Calculated properties

According to hybrid DFT (HSE06), orthorhombic hafnium carbodiimide (Pbcn, #60) has a lattice thermal conductivity in its best direction at 300 K by the Boltzmann equation in HSE06 of 2.88 W/(m K) and a rise in the lattice thermal conductivity in HSE06 at 300 K with one isotope of each element of 0.56 %. According to r2SCAN+U, tetragonal CaFeSi4O10 (P4/ncc, #130) has a formation energy of -2.99 eV/atom. According to strained cells' stresses (r2SCAN+rVV10), triclinic Ta2Se9 (P-1, #2) has a longitudinal modulus, as AMSET was given it of 39 GPa. At the Boltzmann equation in r2SCAN level, monoclinic ordered In0.75Al0.25N (Cm, #8) shows a share of the lattice thermal conductivity that is tunnelling between modes at 300 K by the Boltzmann equation in r2SCAN of 0.09 %, a ratio of the best direction's lattice thermal conductivity to the worst's at 300 K by the Boltzmann equation in r2SCAN of 1.30, a lattice thermal conductivity in its worst direction at 300 K by the Boltzmann equation in r2SCAN of 52.11 W/(m K), a mean width of the phonons, as a share of their frequency, at 300 K by the Boltzmann equation in r2SCAN of 0.38 % and a mean lattice thermal conductivity in r2SCAN at 300 K of 58.64 W/(m K). At the r2SCAN+rVV10 level, monoclinic YTeSe (C2/m, #12) shows a density of 5.33 g/cm³, an energy above competing phases of 70 meV/atom and a cohesive energy of 4.81 eV/atom. According to DFT (r2SCAN), orthorhombic MgNi5As2 (Immm, #71) has a magnetic moment of 0.00 μB/atom. At the DFT (r2SCAN) level, orthorhombic ordered MgTe0.75S0.25 (Pmm2, #25) shows a density of 3.47 g/cm³, an energy above competing phases of 39 meV/atom and a cohesive energy of 3.25 eV/atom. According to DFT (r2SCAN), zinc-blende beryllium telluride has a bulk modulus of 59 GPa. Experimentally, BeTe (F-43m) has a bulk modulus of 66.8 GPa.